Simulation summary

crystal & symmetry & case & theory & remark & largest spin moment on one atom [μB] & lab value \\
\hline
orthorhombic chromium thiochloride & No. 59 & 2D slab, number of layers: 1 & LDA+U & - & 3.115 & - \\
CrBr2 & P42/mnm & (001) surface, 5.6 Å film & hybrid DFT (HSE06) & - & 3.873 & - \\
niobium(IV) telluride & - & Fe atom occupying a Nb lattice site (Fe_Nb) in a sheet, 1/12 substitution & hybrid DFT (HSE06) & - & 3.098 & - \\
trigonal Ga2 In2 S3 Te1 & No. 156 & neutral In monovacancy (V_In) (site 1 of 2), 32 atoms per supercell & r2SCAN+D3(BJ) & - & 0.102 & - \\
tetragonal Al1 Fe1 O4 & No. 109 & - & r2SCAN-L & not the ground state & 2.034 & - \\
β-trigermanium tetranitride & No. 176 & Rh atom occupying a Ge lattice site (Rh_Ge), 1/18 substitution & DFT (r2SCAN) & doubtful: differences from other cells or methods may come from unequal k-meshes, smearings or other settings & 0.425 & - \\
Cu3Mo2O9 & P-1 & W substituting for Mo (site 2 of 2), 1 in 4 & DFT (r2SCAN) & - & 0.694 & - \\
Lu6IrO12 & R-3 & - & mBEEF & - & 1.592 & - \\
monoclinic Fe1 Na4 O3 & No. 9 & - & DFT (r2SCAN) & - & 3.477 & - \\
cubic Co8 N1 & No. 225 & - & hybrid DFT (HSE06) & - & 2.010 & - \\
tetragonal Hf1 N4 Nb1 Ti2 & No. 99 & Fe atom occupying a Ti lattice site (Fe_Ti) (site 1 of 2), 1/8 substitution & HSE12s & - & 3.479 & - \\
trigonal Br6 Cs2 Mn1 Sr1 & No. 164 & - & SOGGA & - & 4.412 & - \\
orthorhombic silver potassium carbonate & No. 54 & neutral C monovacancy (V_C), 24 atoms per supercell & hybrid DFT (HSE06) & doubtful: the result may have an error that comes from the set-up or the analysis & 0.775 & - \\
orthorhombic Ba1 Fe1 O5 Sr2 & No. 71 & - & DFT (r2SCAN) & - & 3.392 & - \\
monoclinic Al2 Fe1 Li1 O6 & No. 12 & (010) slab, film 8.4 angstroms in thickness & DFT (r2SCAN) & not the ground state & 2.547 & - \\
La2FeAlO6 & I4/m & (100) surface, 8.1 Å film & HISS & not the ground state; doubtful: the result may have an error that comes from the set-up or the analysis & 4.184 & - \\
trigonal Al3 Ga1 In2 P6 & No. 156 & neutral In monovacancy (V_In) (site 2 of 2), 36 atoms per supercell & PBEsol+D3(BJ) & - & 0.257 & - \\
Rb2OsF6 & Fm-3m & (111) surface, 14.9 Å film & DFT (r2SCAN) & - & 1.206 & - \\
fergusonite lutetium orthoniobate & No. 15 & Re atom occupying a Lu lattice site (Re_Lu), 1/4 substitution & DFT (r2SCAN) & doubtful: two programs disagree under PBEsol & 1.234 & - \\
triclinic Cu1 F12 V2 & No. 2 & 2D slab, 2-layer & DFT (LDA) & - & 0.659 & - \\
cubic Co1 H6 La1 Sr1 & No. 216 & (110) slab, film 5.1 angstroms in thickness & HISS & - & 0.862 & - \\
monoclinic O1 S2 Sm2 & No. 14 & - & DFT (PBEsol) & - & 5.037 & - \\
perovskite potassium trifluoronickelate & No. 221 & - & DFT (PBEsol) & - & 1.500 & ordered moment = 2.2 μB (cubic, for Ni, 4.2 K) \\
rhombohedral Cr1 Li1 Se2 & No. 166 & (11-20) slab, film 3.7 angstroms in thickness & DFT (r2SCAN) & - & 3.086 & - \\